Simulation summary

At the GGA-PBEsol level, Li2BaSnTe2Se2 (space group Fmm2) shows a theoretical bandgap of 0.96 eV.